{"compound": "CeNi2Zn", "space_group": "P63/mmc", "method": "DFT (r2SCAN)", "enthalpy of formation [eV atom⁻¹]": -0.3}
{"compound": "Rb16Fe15PtF48", "space_group": "Fmmm", "method": "r2SCAN+U", "enthalpy of formation [eV atom⁻¹]": -2.7}